[HSE06] cubic Sr2TiRuO6 in Fm-3m, substitutional potassium impurity at the strontium site, 1 in every 8 substituted: average DOS within approximately ±0.4 eV of the Fermi level = 0.142 states/eV per atom, spin polarization P close to the Fermi level = -100 %, total spin magnetic moment of the cell = 9 Bohr magnetons, largest atomic spin magnetic moment = 1.425 Bohr magnetons
[MS-PBEl] RbNa2SbO4 in I-42m, (100) surface, 8.9 Å film: electron affinity (EA) = 3.11 eV
[r2SCAN+rVV10] monoclinic Mo12PtAg2Al in P2/m: average DOS within approximately ±0.4 eV of the Fermi level = 0.723 states/eV per atom
[r2SCAN] YAu3Ga2 in P-1, neutral Ga vacancy (next to 5 Au), 24-atom cell: average DOS within approximately ±0.4 eV of the Fermi level = 0.374 states/eV per atom
[PET-OMat-S (machine-learned potential)] tetragonal YPd2Zn4 in P4_2/mnm, neutral zinc vacancy, 28-atom supercell, referenced to the pure elements: ΔEf = 1.06 eV
[r2SCAN] trigonal SnSi3 in P3m1, neutral silicon vacancy (site 4 of 9), supercell of 36 atoms: average DOS within approximately ±0.4 eV of the Fermi level = 0.197 states/eV per atom
[BEEF-vdW] tetragonal Rh5Pt2 in I4/mmm, (1 0 0) surface, slab thickness = 6.7 Å: vacuum work function = 4.97 eV
[HLE16] monoclinic Sb4STe5 in C2/m, 2D form, thickness 1 layer: electron affinity (EA) = 5.15 eV
[BEEF-vdW] NbW3Mo8 in Cmmm, (010) surface, 4.7 Å film: average DOS within approximately ±0.2 eV of the Fermi level = 1.681 states/eV per atom
[HSE06] Mg2CuAs2O8 in P-1: magnetic moment per atom = 0.08 μB/atom
[OFR2] TiO2-II in Pbcn, (110) surface, 10.5 Å film (remark: doubtful: it includes the strain energy of another functional's geometry): γ_surf = 1.14 J/m2; vs observed: TiO2 (rutile, P42/mnm): mean surface energy 2.2 J/m² (surface enthalpy)
[r2SCAN] monoclinic Cs2Ge3Te5 in C2/m, substitutional barium impurity at the cesium site, 1 in every 6 substituted: theoretical HOMO-LUMO energy gap ΔEHL = 0.000 eV
[r2SCAN+D3(BJ)] monoclinic Bi6Te3S5 in Cm: average DOS within approximately ±0.4 eV of the Fermi level = 0.241 states/eV per atom
[OFR2] trigonal Lu2CAt2 in P-3m1 (remark: doubtful: it includes the strain energy of another functional's geometry): E_form = -1.06 eV atom⁻¹
[PET-OMAD-S (machine-learned potential)] tetragonal Y2HfP3 in I4/mmm, neutral hafnium vacancy, 30-atom supercell, referenced to the pure elements: ΔEf = 3.99 eV
[r2SCAN+D3(BJ)] In7P2Sb5 in Cm, neutral In-on-Sb antisite (site 4 of 5), 42-atom cell (remark: doubtful: the moment doesn't fit the electron count, so bands are partly filled on this k-mesh): total spin magnetic moment of the cell = 0.882 Bohr magnetons, largest atomic spin magnetic moment = 0.084 Bohr magnetons
[r2SCAN] monoclinic ScIn6GaN8 in C2/m, neutral nitrogen interstitial, 32-atom supercell, referenced to the pure elements: ΔEf = 2.45 eV
[EAM (force field)] tetragonal CoPt8 in I4/mmm, (1 1 0) surface, slab thickness = 11.7 Å: γ_surf = 2.28 J/m2
[r2SCAN] tetragonal Ti2FeCoSb2 in I-42d: average DOS within approximately ±0.4 eV of the Fermi level = 0.356 states/eV per atom, spin polarization P close to the Fermi level = -72.90 %, largest atomic spin magnetic moment = 1.839 Bohr magnetons
[r2SCAN] monoclinic Ga3P2As in Cc, neutral arsenic antisite on the phosphorus site (site 1 of 2), supercell of 36 atoms: average outward breathing displacement of the defect's nearest neighbours = 0.061 angstrom, largest atomic shift in the host crystal = 0.065 angstrom
[HSEsol] Y3Sc2 in R-3m, (11-20) surface, 3.4 Å film: vacuum work function = 3.05 eV
[r2SCAN] Sc2Hf2Pd9Pt3 in I4/mmm: E_form = -0.99 eV atom⁻¹
[rMS-RPBEl] tetragonal SrMgPt2Zn in I-4m2 (remark: doubtful: it includes the strain energy of another functional's geometry): E_form = -0.67 eV atom⁻¹
[r2SCAN] WSiC2 in R3m, (11-20) surface, 4.6 Å film: average DOS within approximately ±0.2 eV of the Fermi level = 0.429 states/eV per atom